ordered Mg<sub>0.8</sub>Cd<sub>0.2</sub>O (R-3m, no. 166) by MACE-MPA-0 (machine-learned potential) -> single-crystal elastic constant C44 76.54 GPa, polycrystalline Poisson's ratio ν (Hill average) 0.249, polycrystalline longitudinal elastic wave velocity v<sub>l</sub> 7.537 km/s, polycrystalline transverse sound velocity 4.360 km/s, elastic Debye temperature θ<sub>D</sub> 659.8 K
Cu<sub>3</sub>IrNb<sub>4</sub> (P4/mmm, no. 123) by MACE-MPA-0 (machine-learned potential) -> single-crystal elastic constant C44 93.19 GPa